Calculated properties

a mean-field microkinetic model on optB88-vdW//rev-vdW-DF2 (worse than guessing on published processes) predicts that Mo growth on Mo(111) by thermal ALD, half-cycle A: MoCl₅, half-cycle B: CH₃OH (doses: 10 Pa for 2 s then 100 Pa for 10 s, with 5 s purges) (remark: this model missed its lab check; saturation is unsure, as dense layers rebuild the surface; no growth of Mo, with solid C favoured; that may be false, as this functional puts deposition too far uphill; not yet steady) has a net Mo gain per ALD cycle at a substrate temperature of 400 °C of -0.069 atoms/nm².